DFT results

CaNi4O8 (R-3m), S substituting for O (site 1 of 2), 1 in 16 by PBEsol+DMFT => largest local d moment surviving at long times in the paramagnet 1.795 μ_B, max. instantaneous d moment 1.854 μ_B
ZnO (zinc oxide) (I4/m, tetragonal) by r2SCAN meta-GGA => calculated min. direct gap 1.496 eV; vs experiment: ZnO (P63mc): band gap 3.4 eV (298 K)
RuCo$_2$CuAl$_4$ (I4/mmm, tetragonal), (100) facet, film thickness 3.9 Å by HSE03 => spin polarisation of the electronic states near the Fermi level 22.15 %, highest spin moment of any atom 1.810 μ_B
Cu$_2$AsSe$_2$S (Cmc2$_1$, orthorhombic), (010) facet, film thickness 7.3 Å by r2SCAN+rVV10 (remark: doubtful: it includes the strain energy of another functional's geometry) => surface energy γ 0.24 J/m2
Rh$_3$Pt (Pm$\bar{3}$m, cubic), neutral interstitial nitrogen, 32-atom host supercell by r2SCAN meta-GGA => maximum atomic displacement in the host lattice 0.089 Å
reidite (zirconium silicate) (I4$_1$/a, tetragonal), arsenic-on-oxygen substitution, 1/16 substitution by N12 => cell spin magnetic moment 1 μ_B, highest spin moment of any atom 0.298 μ_B
BaPdCuSi (R3m, rhombohedral) by DFT (PBEsol) => DOS near E$_F$ (about ±0.2 eV) 0.432 states/eV per atom, average Fermi velocity 6.140 10⁵ m/s
TiVGe (I4/mmm) by DFT (PBEsol) => DOS near E$_F$ (about ±0.4 eV) 0.629 states/eV per atom